Computed values

a-InGaZnO₄ (cooling rate 3 K/ps), Ga atom (bonded to 4 O; 3.85 Å from the defect) at an O vacancy (charge +2; the missing O was bonded to 1 In, 1 Ga and 2 Zn; nearest metals Zn at 2.1 Å, Zn at 2.3 Å, In at 2.5 Å, Zn at 3.0 Å and Ga at 3.1 Å) by LAK on r²SCAN geometries (remark: such values missed their lab check; a learned potential made the glass; includes a lasting rearrangement of the glass) => nuclear quadrupole coupling constant C_Q of ⁷¹Ga 7.4 MHz